{"formula": "2H polytype of MoTe2 (P63/mmc) with fluorine replacing 6.25% of the tellurium (1.6×10²¹ dopant atoms per cm³)", "case": "no SOC, bulk layered, periodic neutral dopants at the undoped r2SCAN+rVV10 lattice constants, 3m site", "xc": "HSE06 on r2SCAN+rVV10 geometries", "remark": "not checked against measurements; another form is close in energy, and other methods may prefer it", "fraction of the conduction band edge state on fluorine [%]": 0.2, "conduction-band-edge spin splitting ΔE_c (minority − majority) [eV]": -0.039}